Calculated properties

crystal  functional  equilibrium interfacial distance d0 [Å]
Hf(0001) bonded to Sc2O3(110)  r2SCAN+rVV10  1.18
Y(0001) on ScN(001) (rock salt structure)  r2SCAN+rVV10  2.35
Pb(111) bonded to polar orthorhombic hafnia-structured ZrO2(210)  r2SCAN+rVV10  2.40
CuPd(110) bonded to Mg-ended KMgF3(001)  r2SCAN+rVV10  2.56
Cu(111) bonded to YF3(111)  r2SCAN+rVV10  1.99
Al(001) bonded to LaScO3(100)  r2SCAN+rVV10  2.01
Ir(111) bonded to Mo5Si3(101)  r2SCAN+rVV10  1.92
Au(001) on AlN(11−20) (wurtzite structure)  r2SCAN+rVV10  2.08
Ni(111) bonded to VB(101)  r2SCAN+rVV10  1.44
Pd(001) bonded to SrHfO3(001)  r2SCAN+rVV10  1.91
Al(001) bonded to 4H-structured SiC(11−20)  r2SCAN+rVV10  1.91
Fe(110) bonded to K-ended KMgF3(001)  r2SCAN+rVV10  2.63
V(110) bonded to BaO-ended BaZrO3(001)  r2SCAN+rVV10  2.42
Au(111) on HfO2(101) (tetragonal zirconia structure)  r2SCAN+rVV10  2.35
La(111) bonded to NiSi(011)  r2SCAN+rVV10  1.85
Pd(111) bonded to NbN(110)  r2SCAN+rVV10  2.03
Al(111) on SnO2(110) (rutile structure)  r2SCAN+rVV10  1.51
Pt(001) on Li2CO3(001) (zabuyelite structure)  r2SCAN+rVV10  2.44
Pd(001) bonded to C54-structured TiSi2(111)  r2SCAN+rVV10  0.27
Sb(0001) bonded to HfGeO4(001)  r2SCAN+rVV10  2.82
Bi(0001) bonded to CaO(110)  r2SCAN+rVV10  2.32
Fe(110) on Na2O(111) (antifluorite structure)  r2SCAN+rVV10  2.86
Pt(111) on LaAlO3(10−10) (rhombohedral perovskite structure)  r2SCAN+rVV10  1.90
RuAl(110) bonded to MoO3(100)  r2SCAN+rVV10  1.37